First-principles data

(101) twin boundary of MnP-structure NiSi doped with B on an interstitial site, areal solute density 1/1.01 nm⁻² by DFT-PBEsol (remark: not checked against measurements) -> segregation energy of the most favorable segregation site, with respect to an interstitial site in bulk NiSi (negative for binding) -2.14 eV